O interstitial near the amorphous La2O3/amorphous SiO2 interface, amorphous La2O3 layer, 1.8 Å away from interface 1, bonded to 4 lanthanum atom(s) when the charge is +2 and 4 when it is -2 / DFT-HSE06 (remark: one site in one model; a metastable level; the defect moves or rebonds away from this site; not converged with the cell's size; its depth differs with its charge; this method missed its lab check) / Et − Ev (+2/+1), a-La2O3 1.85 eV / (+2/+1) charge transition level below the CBM of amorphous La2O3 2.88 eV / Et − Ev (+2/+1), a-SiO2 3.93 eV / (+2/+1) charge transition level below the CBM of amorphous SiO2 3.54 eV
H interstitial near the amorphous La2O3/amorphous HfO2 interface, on the a-HfO2 side, 3.8 Å from interface 1, bonds: 1 O at charge +1, 2 Hf and 2 La at charge -1 / HISS (remark: one site in one model; its depth differs with its charge; the same calculation in HSE06 missed its lab check) / Et − Ev (+1/-1), a-La2O3 3.52 eV